Computed values

HfZr2Cr2N5 in C2/m, neutral N vacancy (next to 2 Cr, 1 Hf and 3 Zr), 30-atom cell, from the pure elements | r2SCAN-L (remark: doubtful: it includes the strain energy of another functional's geometry) | formation energy 3.0 eV
delta-WN, Zr-on-W substitution, site fraction 1/18 | DFT (r2SCAN) | lattice constant a 2.866 Å | lattice constant c 2.891 Å | mean distance from the doped site to its 6 nearest neighbours 2.242 Å | change in volume per atom 0.943 %
Ca₁₂Sn₂SiGeO₄ in Pmm2, no. 25 | DFT (r2SCAN) | energy of mixing from Ca6SnGeO2 and Ca6SnSiO2 in the Pmma structure -0.003 meV/atom
rock-salt ZrN | DFT (r2SCAN) | density of states within about 0.4 eV of the Fermi level 0.308 states/eV per atom
FePtNi2 in I4/mmm, (100) surface, 3.6 Å film | BEEF-vdW (remark: doubtful: it includes the strain energy of another functional's geometry) | surface energy 2.1 J/m2
Sr2RuPt3Ge4 in P-4m2, neutral Sr-on-Pt antisite (5-fold site), 30-atom cell, from the pure elements | MACE-MPA-0 (machine-learned potential) | formation energy 3.4 eV
Ru2Co2NiAl5 in Amm2 | HSE12s | net magnetic moment 0.3 μB/atom
Ti₂AlSn in P4/mmm, no. 123 | DFT (PBEsol) | density of states within about 0.4 eV of the Fermi level 0.770 states/eV per atom
ScZr₄Ni₅Sn₅ in R3m, no. 160, neutral antisite Zr on the Sn sublattice (site 3 of 5), 45-atom host supercell, chemical potentials taken from the elemental phases | PET-OMAD-S (machine-learned potential) | formation energy 2.9 eV
CdHg₂S₃ (010) surface in Imm2, no. 44, 12.4 Å thick layer | vdW-DF3-opt2 | ionization energy 5.9 eV
PtBiSe in P2₁3, no. 198 | MS-PBEl | density of states within about 0.4 eV of the Fermi level 0.427 states/eV per atom
In₄AlGa₃S₆Se₂, two-dimensional structure | DFT (r2SCAN) | mean distance to the nearest neighbour 2.378 Å | height between the outermost atoms 5.029 Å | lattice constant a 7.532 Å | lattice constant b 13.08 Å | mean distance from Ga to its 4 nearest neighbours 2.447 Å | mean distance from Al to its 4 nearest neighbours 2.396 Å